## O_i near the Al₂O₃/GaAs(001) interface with Ga termination, 2.4 Å into the GaAs from interface 2, the lower cation-terminated (001) face of GaAs against Al2O3, bonded to 1 As + 1 Ga at charge 0, bonded to 4 Ga at charge -2
HSE06 results
remark: one site in one model; one charge is only metastable; its depth differs with its charge; this method missed its lab check
E(0/-1) − E_V, with E_V of GaAs: 2.84 eV
(0/-1) charge transition level below the CBM of GaAs: -1.59 eV
Fermi level above the amorphous Al₂O₃ VBM at which charge states 0 and -1 have equal formation energy: 5.61 eV
E_C − E_t (0/-1, a-Al₂O₃): -0.18 eV
E(0/-2) − E_V, with E_V of GaAs: 1.49 eV
(0/-2) charge transition level below the CBM of GaAs: -0.24 eV

## H_i near the HfO₂/GaAs(001) interface with Ga termination, 2.5 Å into the GaAs from interface 2, the lower cation-terminated (001) face of GaAs against HfO2, bonded to 1 As at charge +1, bonded to 1 Ga at charge -1
r²SCAN results
remark: one site in one model; a metastable level in HSE06; the same calculation in HSE06 missed its lab check
E(0/-1) − E_V, with E_V of GaAs: 0.11 eV